Calculated properties

- SnTi₂ (P6₃/mmc, #194), Mg dopant on a Sn site, 1/12 substitution: r²SCAN (remark: doubtful) ΔE_sub 1.72 eV
- rhombohedral BiFeO3 (R3c), Sr substituting for Bi, 1 in 8: GGA-PBEsol (remark: doubtful: the cell isn't fully relaxed) net spin magnetization integrated over the cell 3 Bohr magnetons, maximum site-projected spin moment 3.494 Bohr magnetons
- AlK₂H₅ (P4/mmm, #123), Sn dopant on an Al site, 1/4 substitution: r²SCAN (remark: doubtful: the moment doesn't fit the electron count, so bands are partly filled on this k-mesh) net spin magnetization integrated over the cell 0.556 Bohr magnetons, maximum site-projected spin moment 0.058 Bohr magnetons
- RuIr₃Sc₂As₄ (C222, #21): r²SCAN (remark: doubtful: the cell and its end members may not have kept one structure) mixing enthalpy with respect to I4/mmm ScRu₂As₂ and I4/mmm ScIr₂As₂ -10.87 meV atom⁻¹
- Ba3Zn2Sn2 (C2/m): SG4 DOS near EF (about ±0.4 eV) 0.685 states/eV per atom
- Zn₂Cd₂Se₃Te(112̄0) surface (R3m, #160), film thickness 6.3 Å: r²SCAN surface energy γ 0.36 J m-2
- AlZnAgSc(110) surface (F4̄3m, #216), film thickness 9.1 Å: r²SCAN surface energy γ 1.22 J m-2
- Ni₄Mn (C2/m, #12): PBEsol+DMFT largest paramagnetic-state d-shell local moment at long times 3.177 Bohr magnetons, max. d-shell μ_inst 3.433 Bohr magnetons
- AuAgY₂Ba₂Te₆ (Amm2, #38): GGA-PBEsol heat of formation -1.26 eV atom⁻¹
- CdFrP (P4/nmm, #129): r²SCAN hole effective mass mh* harmonically averaged over directions 0.568 m₀
- Zn₃CdSe₂Te₂(112̄0) surface (R3m, #160), film thickness 8.4 Å: vdW-DF3-opt1 calculated Eg 1.48 eV
- GaAl2As3 (Cmc21), (100) surface, 12.0 Å film: HSE calculated Eg 2.00 eV
- Ir4AgRh2 (Amm2): LDA (remark: doubtful: it includes the strain energy of another functional's geometry) heat of formation 0.19 eV atom⁻¹
- AlIn₄P₄As (Imm2, #44), Ru dopant on an In site (site 3 of 4), 1/20 substitution: r²SCAN net spin magnetization integrated over the cell 1 Bohr magnetons, maximum site-projected spin moment 0.441 Bohr magnetons
- NaCoCaBaN (Imma, #74): SevenNet-0 (machine-learned potential) polycrystalline shear modulus in the Voigt-Reuss-Hill approximation 18.41 GPa, E_VRH 48.05 GPa, highest Γ-point phonon frequency of the simulation cell 755.7 cm^-1, Poisson's ratio from the Hill-averaged bulk and shear moduli 0.305, longitudinal wave velocity of the polycrystalline aggregate 4.087 km/s, isotropic aggregate VS 2.166 km/s
- BiCd₂AcO₆ (R3, #146), Ga dopant on a Cd site (site 2 of 2), 1/6 substitution: r²SCAN ΔE_sub -1.77 eV
- Zn₂Ag₃F₈ (C2/m, #12): GGA-PBEsol calculated Eg 0.00 eV
- CuAu(110) surface (Pm3̄m, #221), film thickness 6.5 Å: HSE calculated Eg 0.00 eV
- MgCd2S3 (P3m1), neutral S vacancy (next to 4 Cd), 24-atom cell: HSE06@PBE calculated largest energy gap near the Fermi level 1.887 eV, calculated energy of the lowest unoccupied state relative to the highest occupied state 1.887 eV
- Ta12MoW5 (P-1), far pair: GGA-PBEsol DOS near EF (about ±0.4 eV) 0.909 states/eV per atom, pair binding energy (negative = bound) -0.003 eV
- VWO₄(110) surface (I4₁md, #109), film thickness 9.4 Å: MACE-MPA-0 (machine-learned potential) surface energy γ 1.17 J m-2
- SnZnSe2 (P63mc), neutral Sn vacancy, 32-atom cell, from the pure elements: rVV10 ΔEf 2.02 eV
- Sn₅Ge₃O₈ (Pmm2, #25): LDA (remark: doubtful: the gap is so narrow that the bands may be inverted) hole effective mass mh* harmonically averaged over directions 1.351 m₀
- stannous chloride (C2/m, #12), sheet, 1-layer-thick film: HSE calculated smallest direct gap 3.456 eV, hole effective mass mh* harmonically averaged over directions 2.032 m₀; vs lab value: bulk SnCl2 (Pnma): band gap 3.9 eV